When aluminum incorporated on the silicon sublattice next to beryllium incorporated on the silicon sublattice in 4H-SiC in P6_3mc, hexagonal (4H polytype, charge 0, spin 1/2, on the hexagonal site of Si and the quasi-cubic site of Si, about Cs symmetry, nucleus: Si with 4 C at 1.87 to 1.90 Å, 1.87 Å from the atom with the most spin, mean of 2 alike, the lower in isotropic coupling's size of 2 such) is calculated with HSE06 (remark: the ground state is unsure; may be spin-contaminated; the isotropic part lacks core polarization), the isotropic ²⁹Si hyperfine coupling a is 18.3 MHz and the axial ²⁹Si hyperfine coupling b (A∥ = a + 2b) is -1.61 MHz.
When a substitutional sulfur atom next to a substitutional tellurium atom in Si (charge +1, spin 1/2, about Cs symmetry, nucleus: Si with 4 Si at 2.35 to 2.36 Å, 3.85 Å from the atom with the most spin, mean of 2 alike) is calculated with DD-PBE0 on HSE06 geometries (remark: probably depends on the cell's size; sensitive to the k-mesh; the isotropic part lacks core polarization), the isotropic ²⁹Si hyperfine coupling a is -17.6 MHz and the axial ²⁹Si hyperfine coupling b (A∥ = a + 2b) is -0.56 MHz.